DFT results

r²SCAN predicts that the (11-20) surface of InAuPdSn (P3m1) (8.4 Å film) has a density of states within about 0.2 eV of the Fermi level of 0.485 states/eV per atom.
r²SCAN predicts that the (110) surface of Cs (Fm-3m) (16.1 Å film) has a density of states within about 0.2 eV of the Fermi level of 1.171 states/eV per atom.
PBEsol predicts that a (11-20)-oriented surface of scandium tantalum carbide ScTaC2 (No. 166) (t_film = 4.8 Å) has a density of states within about 0.2 eV of the Fermi level of 0.483 states/eV per atom.
PBE predicts that a (010)-oriented surface of WMoGe2Si2 (No. 65) (t_film = 12.1 Å) has a density of states within about 0.2 eV of the Fermi level of 0.437 states/eV per atom.
PBEsol predicts that the (110) surface of NiCuAl2 (P4/mmm) (8.2 Å film) has a density of states within about 0.2 eV of the Fermi level of 0.424 states/eV per atom.
PBE predicts that a (11-20)-oriented surface of L11 CoPt (t_film = 8.1 Å) has a density of states within about 0.2 eV of the Fermi level of 1.256 states/eV per atom, a spin polarisation near the Fermi level of -74.99 % and a largest spin moment on one atom of 2.067 μB.
r²SCAN predicts that the Hf-Ni compound HfNi3 (No. 194) has a density of states within about 0.2 eV of the Fermi level of 0.237 states/eV per atom.
PBE predicts that gamma-TiCu has a density of states within about 0.2 eV of the Fermi level of 0.616 states/eV per atom and a mean Fermi velocity of 3.634 10⁵ m/s.
AM05 gives CrSi2-type tantalum digermanide a density of states within about 0.2 eV of the Fermi level of 0.375 states/eV per atom.
PBE predicts that the tantalum niobium carbide TaNbC2 (No. 166) has a density of states within about 0.2 eV of the Fermi level of 0.341 states/eV per atom and a mean Fermi velocity of 7.331 10⁵ m/s.
PBEsol gives a (100)-oriented surface of tantalum niobium tungsten carbide Ta2Nb3WC6 (No. 12) (t_film = 14.1 Å) a density of states within about 0.2 eV of the Fermi level of 0.388 states/eV per atom.
PBEsol predicts that a (110)-oriented surface of Hf-Pd compound Hf2Pd (No. 139) (t_film = 9.2 Å) (remark: doubtful) has a density of states within about 0.2 eV of the Fermi level of 0.842 states/eV per atom.
LDA predicts that a nanosheet of hafnium tin selenide Hf3SnSe8 (No. 164) (layer count 1) has a density of states within about 0.2 eV of the Fermi level of 0.149 states/eV per atom.
PBE gives a (001)-oriented surface of zirconium diarsenide (No. 62) (t_film = 4.6 Å) (remark: doubtful) a density of states within about 0.2 eV of the Fermi level of 0.126 states/eV per atom.
PBE+D3(BJ) predicts that a sheet of W2SeTe3 (Pm) (2 layers) (remark: doubtful) has a density of states within about 0.2 eV of the Fermi level of 0.171 states/eV per atom.
LDA predicts that a (110)-oriented surface of Fe-Pt-Ni compound Fe2PtNi (No. 47) (t_film = 8.5 Å) has a density of states within about 0.2 eV of the Fermi level of 0.996 states/eV per atom, a spin polarisation near the Fermi level of -51.65 % and a largest spin moment on one atom of 2.765 μB.
PBEsol predicts that the (010) surface of Nb2WCN2 (Amm2) (7.3 Å film) has a density of states within about 0.2 eV of the Fermi level of 0.486 states/eV per atom.
r²SCAN predicts that the Ru-Rh compound Ru2Rh (No. 15) has a density of states within about 0.2 eV of the Fermi level of 0.804 states/eV per atom.
PBEsol predicts that a (100)-oriented surface of Ba-Ca compound Ba2Ca5 (No. 12) (t_film = 6.6 Å) has a density of states within about 0.2 eV of the Fermi level of 1.712 states/eV per atom.
PBE predicts that a (11-20)-oriented surface of tungsten titanium carbide WTiC2 (No. 166) (t_film = 9.1 Å) has a density of states within about 0.2 eV of the Fermi level of 0.362 states/eV per atom.
PBE predicts that a (100)-oriented surface of Ta-W compound Ta2W (No. 69) (t_film = 6.4 Å) has a density of states within about 0.2 eV of the Fermi level of 1.418 states/eV per atom.
r2SCAN+SOC predicts that the (100) surface of ThPt2Si2 (P4/nmm) (6.4 Å film) (remark: doubtful) has a density of states within about 0.2 eV of the Fermi level of 0.511 states/eV per atom.
PBEsol predicts that a (110)-oriented surface of nickel (t_film = 11.2 Å) has a density of states within about 0.2 eV of the Fermi level of 1.909 states/eV per atom, a spin polarisation near the Fermi level of -79.67 % and a largest spin moment on one atom of 0.778 μB.
PBEsol predicts that a (101) film of NiFe (about 10 Å thick ({111} on the underlying cubic axes), with Mn for the outermost Fe) has a density of states within about 0.2 eV of the Fermi level of 0.832 states/eV per atom, a spin polarisation near the Fermi level of -29.17 % and a largest spin moment on one atom of 3.135 μB.